{"compound": "hexagonal Zr₂RuGa₃", "space_group": "P6₃/mmc", "method": "DFT-r2SCAN", "magnetisation μ0M [T]": 0.088, "spin polarization of the density of states at the Fermi level [%]": 53}
{"compound": "tetragonal Ti₂Mn₂Fe₂GaAl", "space_group": "P-4m2", "method": "DFT-r2SCAN", "magnetisation μ0M [T]": 0.88, "spin polarization of the density of states at the Fermi level [%]": 1}
{"compound": "trigonal CsNaPuCl₆", "space_group": "P-31c", "method": "r2SCAN+U", "magnetisation μ0M [T]": 0.14}
{"compound": "triclinic TlHgMn₂Cl₈", "space_group": "P-1", "method": "r2SCAN+U+rVV10", "magnetisation μ0M [T]": 0.35}
{"compound": "Ca2MgIr2", "space_group": "C2/c", "method": "DFT-r2SCAN", "magnetisation μ0M [T]": 0.052, "spin polarization of the density of states at the Fermi level [%]": -1}
{"compound": "cubic Cu₃WTe₄", "space_group": "P-43m", "method": "r2SCAN+rVV10", "magnetisation μ0M [T]": 0.054, "spin polarization of the density of states at the Fermi level [%]": 67}
{"compound": "V3O4F2", "space_group": "C2/m", "method": "r2SCAN+U", "magnetisation μ0M [T]": 0.36}
{"compound": "triclinic Cu₂MnAsO₆", "space_group": "P1", "method": "r2SCAN+U", "magnetisation μ0M [T]": 0.46}
{"compound": "orthorhombic Ti₁₂PtSn₃", "space_group": "Pmmm", "method": "DFT-r2SCAN", "magnetisation μ0M [T]": 0.037, "spin polarization of the density of states at the Fermi level [%]": 9}
{"compound": "hexagonal Ca₆SiBi₂", "space_group": "P-62m", "method": "r2SCAN+rVV10", "magnetisation μ0M [T]": 0.084, "spin polarization of the density of states at the Fermi level [%]": 100}
{"compound": "monoclinic U₂VSe₆", "space_group": "C2/m", "method": "r2SCAN+rVV10", "magnetisation μ0M [T]": 0.23, "spin polarization of the density of states at the Fermi level [%]": 100}
{"compound": "tetragonal Sr₁₀Si₆F", "space_group": "I-42m", "method": "DFT-r2SCAN", "magnetisation μ0M [T]": 0.017, "spin polarization of the density of states at the Fermi level [%]": -44}
{"compound": "hexagonal HfCoZn", "space_group": "P-62m", "method": "DFT-r2SCAN", "magnetisation μ0M [T]": 0.047, "spin polarization of the density of states at the Fermi level [%]": 3}
{"compound": "AlAmTeO6", "space_group": "P-31c", "method": "DFT-r2SCAN", "magnetisation μ0M [T]": 0.62}
{"compound": "Ba4PdSI2", "space_group": "P2/m", "method": "r2SCAN+rVV10", "magnetisation μ0M [T]": 0.057, "spin polarization of the density of states at the Fermi level [%]": 41}
{"compound": "orthorhombic Ba₄FeIr₂O₁₀", "space_group": "Cmc2₁", "method": "r2SCAN+U", "magnetisation μ0M [T]": 0.28, "spin polarization of the density of states at the Fermi level [%]": -90}
{"compound": "rhombohedral GdYAs₂", "space_group": "R-3m", "method": "r2SCAN+rVV10", "magnetisation μ0M [T]": 0.82, "spin polarization of the density of states at the Fermi level [%]": 36}
{"compound": "trigonal BaPtTaO₆", "space_group": "P312", "method": "DFT-r2SCAN", "magnetisation μ0M [T]": 0.083, "spin polarization of the density of states at the Fermi level [%]": -97}
{"compound": "trigonal Hf₃Co₈Au", "space_group": "P3m1", "method": "DFT-r2SCAN", "magnetisation μ0M [T]": 0.76, "spin polarization of the density of states at the Fermi level [%]": -51}
{"compound": "triclinic Sr₄Fe₃O₁₀", "space_group": "P-1", "method": "r2SCAN+U", "magnetisation μ0M [T]": 0.39}
{"compound": "tetragonal Ni₄Rh₄Cu", "space_group": "I4/mmm", "method": "DFT-r2SCAN", "magnetisation μ0M [T]": 0.75, "spin polarization of the density of states at the Fermi level [%]": -32}
{"compound": "tetragonal Zr₂TiInC", "space_group": "P4/mmm", "method": "DFT-r2SCAN", "magnetisation μ0M [T]": 0.12, "spin polarization of the density of states at the Fermi level [%]": 0.0}
{"compound": "monoclinic Cs₂PuSe₃", "space_group": "C2/c", "method": "r2SCAN+rVV10", "magnetisation μ0M [T]": 0.19}
{"compound": "orthorhombic Cs₂CuPdO₄", "space_group": "Amm2", "method": "r2SCAN+U", "magnetisation μ0M [T]": 0.063, "spin polarization of the density of states at the Fermi level [%]": -100}